Computed values

MACE-MPA-0 (machine-learned potential) predicts that a neutral Ca vacancy (VCa) in CaRhCu4 (F-43m, cubic) (pure-element reservoirs, 24-atom supercell) has a formation energy of 2.80 eV.
r²SCAN gives PtPd2Ag6 (C2/m, monoclinic) a unit cell dimension a of 8.981 Å, a lattice constant b of 4.050 Å, a lattice constant c of 8.552 Å and a lattice angle β of the conventional cell of 108.3 °.
PET-OMAD-S (machine-learned potential) gives a neutral Sb vacancy (VSb) in NaCl-type LaSb (32-atom simulation cell, Sb-rich chemical potentials) a formation energy of 1.84 eV.
HSE gives a (010) slab of VNiGe (P21/m, monoclinic) (t_film = 4.0 Å) (remark: doubtful: it includes the strain energy of another functional's geometry) a surface energy per unit area of 2.01 J m⁻².
GGA-PBEsol predicts that a (110) slab of Ti5MoRu4 (P4/mmm, tetragonal) (t_film = 8.6 Å) has a DOS near EF (about ±0.2 eV) of 0.921 states/eV per atom.
SevenNet-l3i5+D3(BJ) (machine-learned potential) gives a neutral P vacancy (VP) (next to 2 Al and 2 Ga) in Ga4Al2N3P3 (P2, monoclinic) (pure-element reservoirs, 24-atom supercell) a formation energy of 1.33 eV.
PET-OMat-S (machine-learned potential) predicts that TiAu2Cu (P4/mmm, tetragonal) has a VRH shear modulus G of 31.12 GPa, an isotropic Young's modulus in the Voigt–Reuss–Hill (VRH) scheme of 86.86 GPa, an elastic stiffness constant C11 of 155.3 GPa, an elastic stiffness constant C12 of 124.9 GPa, an elastic stiffness constant C13 of 135.9 GPa and an elastic stiffness constant C33 of 145.4 GPa.
optB88-vdW predicts that Sr4RuO6 (R-3c, rhombohedral) has a DOS near EF (about ±0.4 eV) of 0.318 states/eV per atom, a spin polarization around the Fermi energy of -84.85 % and a highest spin moment of any atom of 1.292 Bohr magnetons.
LDA predicts that Ge-site Bi (BiGe) in Li2ZnGeS4 (Pc, monoclinic) (1 out of 4) has a net μ_spin per cell of 1 Bohr magnetons and a highest spin moment of any atom of 0.119 Bohr magnetons.
GGA-PBEsol gives Rb4CdP2 (R-3m) an electron band mass of 0.26 m0.
r²SCAN predicts that a neutral interstitial H atom (H_i) in Ni8Ge (I4/mmm, tetragonal) (27 atoms per supercell) (remark: doubtful: the average over energy may be far from the value at the Fermi level itself, and can even change the other way) has a spin polarization around the Fermi energy of -57.63 %.
GGA-PBEsol predicts that the (010) surface of HfZrVN3 (Imm2) (8.9 Å film) has a vacuum work function of 2.63 eV.
MEAM (force field) predicts that FeCo2Ni4 (Cm) has an atomic volume of 11.1 Å3/atom.
GGA-PBEsol predicts that LaScNi2Ga2 (P-3m1, trigonal) has a DOS near EF (about ±0.2 eV) of 0.783 states/eV per atom, a VRH shear modulus G of 19.13 GPa, an isotropic Young's modulus in the Voigt–Reuss–Hill (VRH) scheme of 53.78 GPa, an elastic stiffness constant C11 of 170.9 GPa, an elastic stiffness constant C12 of 98.09 GPa and an elastic stiffness constant C13 of 57.84 GPa.
r²SCAN predicts that V2Ti2MoC5 (R3m, rhombohedral) has a unit cell dimension a of 3.006 Å and a lattice constant c of 37.00 Å.
PET-OMAD-S (machine-learned potential) gives Sc2HfGe2 (P4/mbm, tetragonal) a VRH shear modulus G of 61.28 GPa, an isotropic Young's modulus in the Voigt–Reuss–Hill (VRH) scheme of 151.2 GPa, an elastic stiffness constant C11 of 201.2 GPa, an elastic stiffness constant C12 of 44.65 GPa, an elastic stiffness constant C13 of 62.76 GPa and an elastic stiffness constant C33 of 122.9 GPa.